Calculated properties

Hf₃VS₈ in P2/m, +2% strain along [010], no Poisson relaxation by PBE+D3(BJ) => N(E) within ~0.4 eV of E_F 0.300 states/eV per atom, spin polarization near the Fermi level 79.42 %, maximum site-projected spin moment 1.092 Bohr magnetons, E_strain 3.379 meV/atom, longitudinal stress in uniaxial tension (+) or compression (−) 2.550 GPa
cubic BaZrO₃ by GGA-PBE => average high-frequency dielectric constant 4.877; vs experimental value: electronic permittivity 4
Co₃Cu₃Al₂ in Fmmm by MACE-MPA-0 (machine-learned potential) => mean atomic volume 11.7 Å^3/atom
SrCaHf₂O₆ in Pmm2, lattice parameters set to BaCaHf₂O₆ values by GGA-PBE => computed E_g (direct) 4.003 eV
CdZnSSe in P3m1, -1% (0001) biaxial strain by GGA-PBE => E_strain 1.822 meV/atom, average in-plane stress (tensile positive) -1.030 GPa
VTaO₄ in Cmc2₁ by r²SCAN (remark: not the ground state) => electron effective mass m* 1.66 m0
W3MoSe4Te4 in Cm by MACE-MPA-0+D3(BJ) (machine-learned potential) => B_0 57 GPa
MgZnO₂ in Cm, ordering with Cm symmetry, 44% of pairs unlike by GGA-PBE => calculated density 4.115 g/cm³, mean distance to the closest neighbouring atom 1.990 Å, a-axis length 11.92 Å, unit-cell parameter b 3.301 Å, lattice parameter c 7.719 Å, lattice parameter β (conventional cell) 104.0 deg
Ag4HfS4 in I-42m by PET-OMAD-S (machine-learned potential) => lowest q = 0 optical phonon frequency ν_opt (minus sign if imaginary) 28.71 1/cm
Ge₅Sn in I4̄m2 by MS2 => computed bandgap 0.00 eV
tetragonal rutile SnO₂ by AM05 => computed E_g (direct) 0.467 eV; vs experimental value: band gap 3.54 eV (rutile, 298 K, direct)
FePt₂Ni₉ in P4/mmm by GGA-PBEsol => net spin moment 0.76 μ_B/atom
InGaAl₂O₆ in R3, +2% [0001] uniaxial strain by PET-OMAD-S (machine-learned potential) => E_strain 3.397 meV/atom, longitudinal stress in uniaxial tension (+) or compression (−) 5.433 GPa
WPCl in P6̄m2 by LDA (remark: doubtful: it includes the strain energy of another functional's geometry) => formation energy from the elements -0.15 eV per atom
TlAuS₂ in P6₃/mmc by SevenNet-0 (machine-learned potential) => formation energy from the elements -0.03 eV per atom
Ta₂PdS₆ in C2/m by PBE+D3(BJ) => minimum first-shell distance around Ta 2.472 Å, longest Ta bond length in the first coordination shell 2.596 Å